Calculated properties

Q: What does an optimally tuned hybrid (PBE-based, with a spin-orbit correction) give for Cu2MgSiSe2S2 (space group C2)?
A: The calculated Eg^dir − Eg (optimally tuned hybrid) is 0.00 eV.

Q: What does an optimally tuned hybrid (PBE-based, with a spin-orbit correction) give for BaCu2Se2 (space group Pnma, no. 62)?
A: The calculated Eg^dir − Eg (optimally tuned hybrid) is 0.00 eV.

Q: What does an optimally tuned hybrid (PBE-based, with a spin-orbit correction) give for K3W2N5 (space group I4_1, no. 80)?
A: The calculated Eg^dir − Eg (optimally tuned hybrid) is 0.04 eV.

Task: estimate the an optimally tuned hybrid (PBE-based) result for CO (space group Pnma).
Answer: calculated Eg^dir − Eg (optimally tuned hybrid) 0.16 eV, optimally tuned short-range exact-exchange fraction 55.8 % and spread Ω of the Wannier function used in the optimal tuning 1.39 Å²

Task: estimate the an optimally tuned hybrid (PBE-based, with a spin-orbit correction) result for GeAs4Se7 (space group P-3m1, no. 164).
Answer: calculated Eg^dir − Eg (optimally tuned hybrid) 0.00 eV

Task: estimate the an optimally tuned hybrid (PBE-based, with a spin-orbit correction) result for CsCuHfSe3 (space group Cmcm, no. 63).
Answer: calculated Eg^dir − Eg (optimally tuned hybrid) 0.00 eV

Task: estimate the an optimally tuned hybrid (PBE-based, with a spin-orbit correction) result for GaAl2P3 (space group Cc, no. 9).
Answer: calculated Eg^dir − Eg (optimally tuned hybrid) 0.37 eV

Q: What does an optimally tuned hybrid (PBE-based, with a spin-orbit correction) give for barium zincate (space group P3_121, no. 152)?
A: The calculated Eg^dir − Eg (optimally tuned hybrid) is 0.02 eV.

Q: What does an optimally tuned hybrid (PBE-based, with a spin-orbit correction) give for CuMg2InTe4 (space group I-42m, no. 121)?
A: The calculated Eg^dir − Eg (optimally tuned hybrid) is 0.00 eV.

Q: What does an optimally tuned hybrid (PBE-based, with a spin-orbit correction) give for chalcopyrite BeSnAs2 (space group I-42d, no. 122)?
A: The calculated Eg^dir − Eg (optimally tuned hybrid) is 0.19 eV.

Q: What does an optimally tuned hybrid (PBE-based, with a spin-orbit correction) give for NaAlTe2 (space group I4/mcm)?
A: The calculated Eg^dir − Eg (optimally tuned hybrid) is 0.13 eV.

Q: What does an optimally tuned hybrid (PBE-based, with a spin-orbit correction) give for Cu2InBS4 (space group I-42m)?
A: The calculated Eg^dir − Eg (optimally tuned hybrid) is 0.00 eV.